Simulation summary

Au3 Nb1 (space group I4/mmm, tetragonal), (001) facet
functional: r²SCAN+rVV10
specific surface energy: 1.61 J/m2

pyrochlore Tl2Mn2O7, (111) facet
functional: r2SCAN
specific surface energy: 1.16 J/m2

KSrNb2O6 (space group P4/mmm), (110) surface
functional: r2SCAN
specific surface energy: 1.10 J/m2

Cu2SiTe2Se (space group Cc), (111) surface
functional: r²SCAN+rVV10
specific surface energy: 0.49 J/m2

Ac1 Cu1 Mg2 (space group Cmcm, orthorhombic), (041) facet
functional: r2SCAN
specific surface energy: 0.90 J/m2

ThTa2O7 (space group C2/m), (11-1) surface
functional: r2SCAN
specific surface energy: 0.99 J/m2

B6 O18 Sc1 Sr6 Y1 (space group R-3, rhombohedral), (02-21) facet
functional: r2SCAN
specific surface energy: 1.04 J/m2

As4 Ga2 Mg1 Pb1 (space group I-42m, tetragonal), (100) facet
functional: r²SCAN+rVV10
specific surface energy: 0.75 J/m2